First-principles data

Q: What does r2SCAN+U give for RbCaUBr₆ (P3̄1c)?
A: The electron effective mass in the ab plane is 6.7 m_e.

Task: estimate the r2SCAN+U result for Rb₄Mn₃F₁₀ (I4/mmm).
Answer: electron effective mass in the ab plane 0.49 m_e and m_e*[001] 0.57 m_e

Task: estimate the r2SCAN+rVV10 result for C₆H₁₁N₂O₄P (P1̄).
Answer: electron effective mass at 3° from the a axis 3.0 m_e and effective electron mass at 4° to the b* axis 9.3 m_e

Task: estimate the r2SCAN+rVV10 result for MnSb₄Se₇ (C2/m).
Answer: m_e*[010] 0.12 m_e, electron effective mass at 4° from the a axis 0.15 m_e and electron effective mass in a direction tilted 4 degrees from the perpendicular to the ab plane 0.55 m_e